Within r2SCAN, ordered Hf$_{0.5}$ZrTi$_{0.5}$Cu in P4mm is found to have a Fermi-level density of states g(E$_{F}$) in the presence of SOC of 0.54 per eV per atom and a SOC-corrected cohesive energy of 5.06 eV per atom.
Cs2SeBr2F4 in I4/mmm was studied in r2SCAN+SOC, where its valence-band spin-splitting energy equals 0.00 meV, its valence-band spin-splitting coefficient α equals 0.00 eV Å, its CB spin splitting equals 0.00 meV and its spin-splitting coefficient α for conduction electrons equals 0.00 eV Å.
Within r2SCAN, Au$_{5}$AlSn in C2/c is found to have an Au 5d PDOS at E$_{F}$ (states/eV/Au atom) of 0.087, an Al 3p PDOS at E$_{F}$ (states/eV/Al atom) of 0.33, a Sn 5s PDOS at E$_{F}$ (states/eV/Sn atom) of 0.095 and a Sn 5p PDOS at E$_{F}$ (states/eV/Sn atom) of 0.45.
AuHfF$_{6}$ in I4/mmm was studied in r2SCAN shifted to the HSE06 gap, where its static index of refraction (electronic only) equals 1.53, its electronic part of the relative permittivity (ε$_{el}$) equals 2.34, its index of refraction at 589 nm equals 1.61, its long-wavelength birefringence equals 0.063, its refractive-index anisotropy at 589 nm equals 0.161 and its direct optical absorption onset E$_{onset}$ at 1 μm⁻¹ equals 2.54 eV.
Within r2SCAN, Cs2PbPdF6 in Fm-3m is found to have an electron DOS effective mass of 18 m_e, an electron effective density of states (Nc) at 300 K of 1.9e+21 cm^-3, an energy distance to the next-lowest conduction band with the same spin orientation of 0.00 eV, a hole effective mass of 0.93 m_e, a hole DOS mass m$_{dh}$ of 1.9 m_e and a N$_{v}$ at 300 K of 6.5e+19 cm^-3.
Within r2SCAN+U, Na3Mn(CO3)(PO4) in P21/m is found to have a Bader partial charge averaged over Na sites of 0.89 e, a Bader partial charge averaged over Mn sites of 1.57 e, a Bader partial charge averaged over C sites of 2.33 e, a Bader partial charge averaged over P sites of 3.86 e and a Bader partial charge averaged over O sites of -1.49 e.
Within r2SCAN+rVV10, CsKRhCl$_{6}$ in P312 is found to have a ΔE$_{f}$ of -1.41 eV per atom.
Within r2SCAN, Ti$_{6}$ON$_{5}$ in C2/m is found to have a d$_{NN}$(Ti–N) of 2.01 Å and a d$_{NN}$(Ti–O) of 2.21 Å.
LaPSe in Pnma was studied in r2SCAN+rVV10, where its electron effective mass along a equals 0.34 m_e, its electron mass parallel to the b-axis equals 0.38 m_e and its electron mass parallel to the c-axis equals 0.65 m_e.
Within r2SCAN+rVV10 shifted to the HSE06 gap, WMo$_{2}$S$_{6}$ in P$\bar{6}$m2 is found to have an ordinary index n$_{o}$ at 589 nm (E ⊥ c) of 4.68 and a refractive index along the c axis at 589 nm of 3.00.
Within HSE06, MgAu$_{8}$Al$_{2}$ in P$\bar{1}$ is found to have a calculated band-gap energy of 0.00 eV.
C20H26O16Zn2 in P-1 was studied in r2SCAN+rVV10, where its volume per atom equals 8.8 Å3/atom.